Computed values

Compound & Symmetry & experiment & Method & Result \\
\hline
monoclinic Nb$_2$Se$_3$ & P2$_1$/m, monoclinic & - & r2SCAN meta-GGA & current spin polarization (I$_{maj}$ − I$_{min}$)/(I$_{maj}$ + I$_{min}$) 0.00 %; lowest plasma frequency ω$_p$ along any direction 1.21 eV; highest Drude plasma frequency along any direction 2.30 eV; resistivity–MFP product 47.2 10⁻¹⁶ Ω m²; ρ$_{0λ}$ along the optimal transport axis 29.9 10⁻¹⁶ Ω m²; highest ρλ among the transport axes 72.7 10⁻¹⁶ Ω m² \\
orthorhombic NbNiSi$_2$ & Pnma, orthorhombic & - & r2SCAN meta-GGA & magnetization M 0.00 μB per atom \\
tetragonal Pt$_7$InGe$_2$ & I4/mmm, tetragonal & - & r2SCAN meta-GGA & ρ 16.47 g/cm³; E$_{hull}$ (compound itself excluded from the hull) 4 meV atom⁻¹; energy of cohesion 5.43 eV/atom; DOS(E$_F$) 0.34 per eV per atom \\
monoclinic Ca$_3$Ga$_2$P$_4$ & C2/c, monoclinic & density 3.174 g/cm³ (monoclinic, single crystal, 200 K, X-ray density) & HSE06 hybrid DFT & calculated minimum direct band gap 1.78 eV; bandgap calculated with spin–orbit coupling (SOC) 1.67 eV; ρ 3.16 g/cm³; E$_{hull}$ (compound itself excluded from the hull) -1 meV atom⁻¹ \\